{"formula": "GaCu2Si", "sg": "P4/mmm, #123", "xc": "HSE06", "remark": "doubtful", "mean Fermi velocity [10⁵ m/s]": 9.672}
{"formula": "ZrPbSc2O6", "sg": "R3, #146", "xc": "HSE06", "remark": "without LO-TO splitting", "highest zone-center phonon [cm-1]": 672}